DFT results

Calculations on S5 Se1 Sr6 (space group C2/m, monoclinic) (+2.25% biaxial strain parallel to (001), zero out-of-plane strain) with r2SCAN meta-GGA yield a lowest zone-center optical phonon frequency (negative if imaginary) of 90.21 cm⁻¹.